Computed values

Calculations on LaLuCu2O6 [R32] with SevenNet-0 (machine-learned potential) (remark: doubtful: the cell and its end members may not have kept one structure) yield an energy of mixing from LaCuO3 and LuCuO3 in the R-3c structure of 15.76 meV/atom.